| Crystal | Space group | System | Theory | Remark | Result |
|---|---|---|---|---|---|
| RhPt | I41/amd | - | r2SCAN+SOC | - | density of states within about 0.4 eV of the Fermi level 1.484 states/eV per atom |
| Ni$_{8}$Ge | I4/mmm | point defect $\mathrm{H_{i}}^{0}$, 27-atom cell | DFT-r2SCAN | - | largest shift of a host atom 0.037 Å |
| SrPt4Ge12 | Im-3 | Al substituting for Ge, 1 in 24 | r2SCAN+SOC | - | density of states within about 0.4 eV of the Fermi level 0.458 states/eV per atom |
| Zr$_{2}$V$_{3}$Ir | P6$_{3}$/mmc | point defect $\mathrm{Vac_{Zr}}^{0}$, 36-atom cell, from the pure elements | r2SCAN+D3(BJ) | - | formation energy 5.3 eV |
| In$_{2}$CrMnO$_{6}$ | P1 | point defect $\mathrm{V_{O}}^{0}$ (site 2 of 6), 30-atom cell | DFT-HSE06 | - | calculated widest gap near the Fermi level 0.896 eV; calculated gap between filled and empty levels 0.896 eV; net spin moment of the cell 21 μB; largest spin moment on one atom 4.140 μB |
| YCuBi2 | P4/nmm, No. 129 | - | DFT (LDA) | doubtful: it includes the strain energy of another functional's geometry | formation energy -0.4 eV per atom |
| Ca2Rh | I4/mcm | - | OFR2 | - | calculated band gap 0.0 eV |
| Ta2NbWS8 | P3m1 | neutral Nb vacancy, 48-atom cell | rVV10 | - | density of states within about 0.4 eV of the Fermi level 0.484 states/eV per atom |
| Ga$_{4}$Te$_{3}$S | P$\bar{3}$m1 | point defect $\mathrm{Cd_{Ga}}$ (site 2 of 4), 1 in 24 | rVV10 | - | calculated gap between filled and empty levels 0.000 eV |
| Sc$_{3}$RuAl$_{2}$ | P4/mmm | point defect $\mathrm{Sc_{Ru}}^{0}$, 24-atom cell | TM | - | density of states within about 0.4 eV of the Fermi level 0.549 states/eV per atom |
| TaMoS$_{3}$Se | Cm | two-dimensional structure, 1 layer | r2SCAN+D3(BJ) | doubtful | work function 5.9 eV |
| Mo$_{6}$S$_{7}$Br | P1 | middle pair | BEEF-vdW | doubtful: it includes the strain energy of another functional's geometry | interaction energy of the pair (negative for attraction) 0.591 eV |
| BaBe$_{2}$N$_{2}$ | I4/mcm | point defect $\mathrm{V_{N}}^{0}$, 30-atom cell, from the pure elements | SevenNet-0+D3(BJ) (machine-learned potential) | - | formation energy 4.3 eV |
| TiMoS$_{2}$Se$_{2}$ | Pm | point defect $\mathrm{Ti_{Mo}}^{0}$ (next to 5 S and 1 Se), 24-atom cell | GFN1-xTB (tight binding) | - | density of states within about 0.4 eV of the Fermi level 0.685 states/eV per atom |
| (0 1 0)-oriented Ba$_{2}$PtAuAl$_{4}$ surface | Amm2 | 8.5 Å film | DFT-r2SCAN | - | surface energy 1.1 J/m² |
| Cd$_{5}$HgS$_{3}$Se$_{3}$ | Cm | point defect $\mathrm{Hg_{Cd}}^{0}$ (site 2 of 5), 36-atom cell, from the pure elements | GAM | doubtful: it includes the strain energy of another functional's geometry | formation energy 1.2 eV |
| NbAsSe$_{5}$ | - | point defect $\mathrm{Mo_{Nb}}$ in a sheet, 1 in 4 | DFT-PBEsol | - | work function 4.7 eV |
| W2Mo5 | I4/mmm | (101) surface, 9.3 Å film | DFT-r2SCAN | - | surface energy 3.7 J/m² |
| Nb6Mo5Co | Immm | (001) surface, 13.5 Å film | DFT-r2SCAN | - | work function 4.6 eV |
| Al$_{7}$As$_{5}$Sb$_{2}$ | Imm2 | point defect $\mathrm{Ge_{As}}$ (site 2 of 3), 10% Ge | DFT-HSE06 | - | calculated widest gap near the Fermi level 1.064 eV; calculated gap between filled and empty levels 0.000 eV |
| ScBiS$_{2}$ | - | (010) slab, about 7 Å thick ({11-20} on the underlying hexagonal axes) | v2-sregTM | - | ionization potential 4.0 eV |
| Zr2PtGe | P21/m | (100) surface, 10.2 Å film | DFT-r2SCAN | - | work function 3.9 eV |
| (0 0 1)-oriented Mg$_{4}$ZnIn$_{5}$ surface | P$\bar{1}$ | 13.5 Å film | DFT-r2SCAN | - | mean distance to the nearest neighbour 2.993 Å; distance between the film's outermost nuclei 11.97 Å; shortest distance between two atoms 2.924 Å |
| Na10SrSn12 | I-43m | Pb substituting for Sn, 1 in 24 | PET-MAD-S 1.6 (machine-learned potential) | - | substitution energy 0.1 eV |